Simulation summary

| crystal | space group | system | method | remark | result |
|---|---|---|---|---|---|
| LuOs2 | P63/mmc | averaged over orientations, single crystal with fully diffuse surfaces | RPBE + a Boltzmann size-effect model | not checked against measurements; its bulk resistivity comes from a calculation that missed its lab check; the mean free path is too short for Boltzmann transport to be reliable | thin-film resistivity at 295 K (5 nm thick) 106 μΩ cm; thin-film resistivity at 295 K (10 nm thick) 98.9 μΩ cm; thin-film resistivity at 295 K (20 nm thick) 95.5 μΩ cm; thin-film resistivity at 295 K (50 nm thick) 93.5 μΩ cm |
| bixbyite In2O3 | Ia-3 | Au at the In position (AuIn), indium site of S6 point symmetry, charge q = +2, scattering from mobile carriers omitted, [defect] = 1 × 10²⁶ m⁻³ | PBEsol (partly with r2SCAN force constants) + T-matrix and Boltzmann transport | the same calculation in r2SCAN missed its lab check on dopants that give free carriers; the defect's scattering is probably a little low | lattice thermal conductivity at 300 K (free paths limited by boundaries to 20 nm) 3.37 W/(m K); lattice thermal conductivity at 300 K (free paths limited by boundaries to 100 nm) 5.55 W/(m K); lattice thermal conductivity at 300 K (free paths limited by boundaries to 1000 nm) 9.24 W/(m K) |
| gaseous SiH(OMe)2 | - | name: hydridodimethoxosilicon | ωB97X-D3(BJ) | - | Si-H distance (center to ligand) 1.499 Å; shortest Si-O distance (center to ligand) 1.638 Å; longest Si-O distance (center to ligand) 1.650 Å; smallest H-Si-O angle 106 degrees; largest H-Si-O angle 110 degrees; O-Si-O angle 108 degrees |
| amorphous In-Ga-Zn oxide (In:Ga:Zn = 2:1:3) | - | O atom (bonded to 1 In and 3 Zn; 2.68 Å from the defect) at interstitial H (charge -1; as a hydroxyl; nearest metals Zn at 2.4 Å, Zn at 2.6 Å, In at 2.7 Å, In at 2.7 Å and Zn at 2.8 Å) | r2SCAN | not checked against measurements; a learned potential made the glass; it may ionize in a larger cell; metals trap two of the electrons, and in HSE06 such forms are almost never as stable as charge +1; includes a lasting rearrangement of the glass; without the cell's charged background, about 0.2 eV higher per unit of positive charge; with the core hole its sign may differ | initial-state O 1s binding-energy shift (relative to its element's mean in the defect-free film) -0.10 eV; initial-state O 1s binding-energy shift (relative to the same atom without the defect) -0.16 eV |
| H-terminated Si(111) with one H per top-layer Si atom | - | etch step (*Si)SiCl3 + HCl(g) → *SiH + SiCl4(g) (HCl breaking the last Si-Si back bond), cell area 1.15 nm² | transition-state theory on rev-vdW-DF2//r2SCAN+rVV10 | r2SCAN+rVV10 missed its lab check on barriers | log10 of the rate of crossing the barrier in s⁻¹ (from the gas at 1 Torr, per free site, 25 °C) -27.9; log10 of the rate of crossing the barrier in s⁻¹ (from the gas at 1 Torr, per free site, 250 °C) -14.8; log10 of the rate of crossing the barrier in s⁻¹ (from the gas at 1 Torr, per free site, 600 °C) -7.7; log10 of the rate constant of crossing the barrier in s⁻¹ (from the adsorbed state, 25 °C) -21.7; log10 of the rate constant of crossing the barrier in s⁻¹ (from the adsorbed state, 250 °C) -7.6 |
| manganese–zinc neutral-atom pair in isolation | - | screened-to-unscreened ratio of the internuclear potential, for the lowest state found | scalar-relativistic r2SCAN | not checked against measurements | screening function (1.2 Å apart) 0.00411; screening function (1.3 Å apart) 0.00294; screening function (1.4 Å apart) 0.00209; screening function (1.5 Å apart) 0.00150; screening function (1.6 Å apart) 0.00107; screening function (1.8 Å apart) 0.000524 |
| interstitial O in amorphous Ga-Zn oxide (Ga:Zn = 5:1) | - | at a site where it rests at charge 0 as a peroxide ion, with O bonded to Ga at 1.90 Å, and O bonded to Ga at 1.92 Å, Ga at 2.01 Å | r2SCAN | a learned potential made the glass; not checked against measurements, and a related check on crystals missed; a single hole may be bound too weakly; one site in one model | transition level below conduction band (0/-1) 1.32 eV; transition level below conduction band (-1/-2) 1.52 eV; transition level above valence band (0/-1) 0.79 eV; transition level above valence band (-1/-2) 0.60 eV |
| anatase TiO2 supercell of 8 formula units with 1 Y substituting for Ti and 1 Cl for O | - | space group Cm, lowest-energy configuration sampled, fully relaxed at zero pressure | r2SCAN+rVV10 | not checked against measurements | mean bond length of Ti 1.940 Å; effective coordination number of Ti 5.4; mean bond length of Y 2.224 Å; effective coordination number of Y 5.8 |
| interstitial O in a stack of monoclinic HfO2(001) between TiN(111) electrodes | - | 1.3 Å from the electrode's outer plane at interface 2, 6.3×10¹³ per cm² | LAK | one site in one model; only its sign was checked against measurements | shift of the electron barrier (positive if the effective work function rises) -0.02 eV |
| α-Al2O3 | - | vacancy–Ge defect pair (VAl–GeAl), charge +1, spin 3/2, about C3 symmetry, nucleus: O with 4 Al at 1.84 to 2.02 Å, 2.74 Å from the atom with the most spin, mean of 3 alike | DD-PBE0 on HSE06 geometries | a state with opposed spins is lower; the ground state is unsure | isotropic ¹⁷O hyperfine coupling a -0.90 MHz; axial ¹⁷O hyperfine coupling b (A∥ = a + 2b) -1.02 MHz; quadrupole coupling eQVzz/h of ¹⁷O 1.91 MHz; net spin on the atom (in its Voronoi cell) 0.016 electrons |
| Ti adatom on free-standing graphene with a divacancy having 4 edge C atoms substituted by O | - | - | HSE06+rVV10 on r2SCAN+rVV10 geometries | the same calculation in r2SCAN+rVV10 missed its lab check | energy relative to the free atom (at the transition state for passing through) -1.91 eV; energy relative to an adatom on the pristine sheet (at the transition state for passing through) -0.57 eV |
| dissociation of adsorbed SiHCl3 to adsorbed SiHCl2 and Cl on Sc/Si-terminated ScSi(010) (unit cell with c < a < b) | - | - | rev-vdW-DF2 | this method missed its lab check; it probably has a faster way to split; an earlier saddle may be higher; a reactant or product has no intact minimum | energy of the transition state relative to the gas-phase reactant -3.12 eV |
| reaction Ru(cymene)(chd)* → Ru(cyclo[CH2CHCHCHCHCH])(cymene)* + H* on Ru(0001) precovered with 5.0 H per nm² | - | 1.59 nm² cell, chd: 1,3-cyclohexadiene, cymene: p-cymene | harmonic transition-state theory on r2SCAN+rVV10//rev-vdW-DF2 | the same calculation in rev-vdW-DF2 missed its lab check on clean surfaces' barriers; the search may have missed a lower arrangement of the layer; may be too fast, as any rise to the separated fragments isn't counted | log10 of the forward rate constant in s⁻¹ (200 °C) 4.4; log10 of the forward rate constant in s⁻¹ (300 °C) 6.0; log10 of the forward rate constant in s⁻¹ (400 °C) 7.1 |
| aqueous Si-Si cleavage reaction between HCl and the Si(SiH3)2(OH)-SiH3 cluster model of silicon | - | 3 additional explicit water molecules, 1 M preassociated etchant, direct pathway without adduct formation | LC-ωPBE-D3(BJ)/SMD//B3LYP-D4 | this method missed its lab check; the change with temperature is unreliable | log10 of the Eyring rate per bond in s⁻¹ (80 °C, 1 mol/L of preassociated etchant) -8.0 |
| wurtzite AlN | P63mc | B interstitial defect (B_i), in the q = +1 charge state | HSE06 (partly with r2SCAN force constants) + T-matrix | not checked against measurements; the defect's scattering is probably a little low; a weak resonance can come from the cell's size | resonant phonon-scattering frequency 5.3 THz |
| aqueous SiF3-GeH3 + OH⁻ reaction (Si–Ge cleavage, SiGe cluster model) | - | 3 added explicit waters, c(etchant) = 1 mol/L, along the associative path | DLPNO-CCSD(T)/CBS//B3LYP-D4 plus ωB97M-V/SMD solvation | this method missed its lab check; the change with temperature is unreliable; ωB97M-V's barriers for Ge and SiGe are far above those from measured etch rates | log10 of the Eyring rate per bond in s⁻¹ (80 °C, 1 mol/L of etchant) 4.4 |